First-principles data

When P63/mmc Ti2GaN(0001) deposited on Pnnm OsAs2(001), coincidence cell 2 is calculated with r2SCAN+rVV10, the shortest distance across is 2.45 Å and the interface dipole is -0.0924 eV.
When Fm-3m Ag(111) deposited on P63/mmc LiNbO2(0001) is calculated with r2SCAN+rVV10, the shortest distance across is 2.81 Å and the interface dipole is 2.92 eV.
We ran r2SCAN+rVV10 on R-3m Bi3Se4(0001) on Pnma GeSe(001) and found that its shortest distance across is 2.73 Å and its interface dipole is 0.336 eV.
We ran r2SCAN+rVV10 on Fm-3m Au(100) deposited on F-43m BP(100) and found that its shortest distance across is 2.20 Å and its interface dipole is -0.159 eV.
We ran r2SCAN+rVV10 on Pnma PtSi(100) on P-3m1 CaMg2As2(0001) and found that its shortest distance across is 2.38 Å and its interface dipole is 1.80 eV.
We ran r2SCAN+rVV10 on P63/mmc Re(0001) on P4/nmm LiOH(001) and found that its shortest distance across is 2.26 Å and its interface dipole is 3.07 eV.
We ran r2SCAN+rVV10 on Cmcm CrB(010) deposited on I-4 Cu2ZnSnSe4(100) and found that its shortest distance across is 2.27 Å and its interface dipole is -0.474 eV.
When Fm-3m Cu(111) deposited on R-3 ScCl3(0001) is calculated with r2SCAN+rVV10, the shortest distance across is 3.15 Å and the interface dipole is 0.446 eV.
We ran r2SCAN+rVV10 on Fm-3m CoSi2(110) deposited on C2/c BiVO4(010), coincidence cell 3 and found that its shortest distance across is 1.68 Å and its interface dipole is -0.0628 eV.
We ran r2SCAN+rVV10 on Fm-3m HfN(100) on P42/mnm MgF2(100) and found that its shortest distance across is 2.12 Å and its interface dipole is -1.42 eV.
When P3121 GeO2(10-10) deposited on Pnma LaFeO3(110) is calculated with r2SCAN+rVV10, the shortest distance across is 1.70 Å.
When Fd-3m NdPt2(111) deposited on P-3m1 ZrSe2(0001) is calculated with r2SCAN+rVV10, the shortest distance across is 2.47 Å and the interface dipole is -2.34 eV.
We ran r2SCAN+rVV10 on Fm-3m Al(100) deposited on Pna21 BiInO3(100) and found that its shortest distance across is 1.82 Å and its interface dipole is 0.168 eV.
When P42/mnm IrO2(100) deposited on F-43m SiC(110) is calculated with r2SCAN+rVV10, the shortest distance across is 1.67 Å and the interface dipole is 0.291 eV.
When Fm-3m ThSe(100) deposited on Fm-3m PbSe(100) is calculated with r2SCAN+rVV10, the shortest distance across is 3.03 Å and the interface dipole is -0.687 eV.
We ran r2SCAN+rVV10 on Pnma Ni2Si(100) deposited on I41/a SrMoO4(112) and found that its shortest distance across is 1.89 Å and its interface dipole is 0.752 eV.
We ran r2SCAN+rVV10 on Fm-3m Rh(111) deposited on Fm-3m NaI(100) and found that its shortest distance across is 2.74 Å and its interface dipole is 1.97 eV.
We ran r2SCAN+rVV10 on Pbcn W2C(010) on P-31m PbSb2O6(10-11) and found that its shortest distance across is 1.92 Å and its interface dipole is -0.196 eV.
When Fm-3m Au(110) deposited on Cmcm BaPdS2(110) is calculated with r2SCAN+rVV10, the shortest distance across is 2.45 Å and the interface dipole is 2.02 eV.
We ran r2SCAN+rVV10 on R-3m PdCoO2(0001) deposited on Pnna SnWO4(010) and found that its shortest distance across is 2.10 Å and its interface dipole is 3.80 eV.
We ran r2SCAN+rVV10 on I41md NbAs(101) deposited on Fm-3m ZrO2(111) and found that its shortest distance across is 2.05 Å and its interface dipole is 0.441 eV.
We ran r2SCAN+rVV10 on Fd-3m MgCu2(100) on P-43m Cu3TaSe4(100) and found that its shortest distance across is 2.34 Å and its interface dipole is 0.239 eV.
When Fm-3m VN(100) deposited on P42/m PdS(001) is calculated with r2SCAN+rVV10, the shortest distance across is 2.21 Å and the interface dipole is -1.45 eV.
When P63/mmc Lu(0001) deposited on P21/c La2SiO5(10-1) is calculated with r2SCAN+rVV10, the shortest distance across is 2.14 Å and the interface dipole is 1.60 eV.
We ran r2SCAN+rVV10 on Pnma PtSi(011) on Pna21 CdP2(100) and found that its shortest distance across is 2.28 Å and its interface dipole is 1.10 eV.
When R-3 Mo3Te4(11-20) deposited on Cmcm InI(010) is calculated with r2SCAN+rVV10, the shortest distance across is 2.89 Å and the interface dipole is 0.514 eV.
When P6/mmm YSi2(10-11) deposited on R-3m NaRhO2(0001) is calculated with r2SCAN+rVV10, the shortest distance across is 2.86 Å and the interface dipole is 2.20 eV.
When P63/mmc Ti3Al(0001) deposited on P-3m1 BaMg2Sb2(0001) is calculated with r2SCAN+rVV10, the shortest distance across is 2.74 Å and the interface dipole is 1.26 eV.
When Fm-3m Al(110) deposited on C2/m GaTe(20-1) is calculated with r2SCAN+rVV10, the shortest distance across is 3.18 Å and the interface dipole is 0.144 eV.
When I41md NbP(001) on I4/mmm Ca4As2O(001) is calculated with r2SCAN+rVV10, the shortest distance across is 3.03 Å and the interface dipole is 2.61 eV.
We ran r2SCAN+rVV10 on Pm-3m TiRu(110) on C2/c Bi2Se3O10(100) and found that its shortest distance across is 1.84 Å and its interface dipole is -1.38 eV.
We ran r2SCAN+rVV10 on Fm-3m Ag(111) on P63/mmc Zr2N2S(0001) and found that its shortest distance across is 2.36 Å and its interface dipole is 0.487 eV.